According to r²SCAN+U, Ba₃Ti₂TaO₉ in P-3m1, trigonal has a hydrostatic bulk modulus of 165 GPa.
According to r²SCAN, La₂In in Pnma, orthorhombic has a hydrostatic bulk modulus of 36.9 GPa.
At the r²SCAN level, Sr₂Ga₂S₅ in Pbca, orthorhombic shows a hydrostatic bulk modulus of 44.0 GPa.
According to r²SCAN, Sr₄SnRuO₈ in P4/mmm, tetragonal has a hydrostatic bulk modulus of 133 GPa.
According to r²SCAN, PrB₂O₄Cl in P-1, triclinic has a hydrostatic bulk modulus of 76.6 GPa.
According to r²SCAN+rVV10, laurionite-type Ba(OH)I has a hydrostatic bulk modulus of 24.3 GPa.
At the r²SCAN level, Zn₃Ti₂O₇ in Cmc2₁, orthorhombic shows a hydrostatic bulk modulus of 169 GPa.
According to r²SCAN, ScVN₂ in P6₃/mmc, hexagonal has a hydrostatic bulk modulus of 271 GPa.
According to r²SCAN, Bi2(SO4)3 in R-3c has a hydrostatic bulk modulus of 22.7 GPa.
According to r²SCAN, LaScZn₃ in Cmcm, orthorhombic has a hydrostatic bulk modulus of 58.9 GPa.
At the r²SCAN+rVV10 level, SrSeS₂ in C2/c, monoclinic shows a hydrostatic bulk modulus of 20.1 GPa.
At the r²SCAN level, Ga₂SnO₄ in Ama2, orthorhombic shows a hydrostatic bulk modulus of 59.5 GPa.
According to r²SCAN, Bi2MgO5 in P21/c has a hydrostatic bulk modulus of 63.9 GPa.
According to r²SCAN+rVV10, La₃GeSb in Cmcm, orthorhombic has a hydrostatic bulk modulus of 45.4 GPa.
According to r²SCAN, Nb₂NiGe in P2₁/m, monoclinic has a hydrostatic bulk modulus of 189 GPa.
At the r²SCAN level, ThIr₃B₂ in P6/mmm, hexagonal shows a hydrostatic bulk modulus of 267 GPa.
According to r²SCAN, cubic perovskite BaRuO₃ has a hydrostatic bulk modulus of 175 GPa.
At the r²SCAN level, Sc4TiPd5 in P4/mmm shows a hydrostatic bulk modulus of 126 GPa.
In the lab, NaNbO3 (Pbcm) shows a bulk modulus of 157.5 GPa (298 K). At the r²SCAN level, rhombohedral NaNbO₃ in R3c, rhombohedral shows a hydrostatic bulk modulus of 119 GPa.
According to r²SCAN, orthorhombic Al₂Mo₃O₁₂ has a hydrostatic bulk modulus of 49.6 GPa.
According to r²SCAN, LaZr₄Zn₅ in P4/mmm, tetragonal has a hydrostatic bulk modulus of 95.0 GPa.
According to r²SCAN+U, Zr₁₅VO₃₂ in P1, triclinic has a hydrostatic bulk modulus of 193 GPa.
According to r²SCAN+U+rVV10, VSe₂F₅ in P-1, triclinic has a hydrostatic bulk modulus of 23.3 GPa.
At the r²SCAN level, Ag2SiAs2 in I-42d shows a hydrostatic bulk modulus of 77.7 GPa.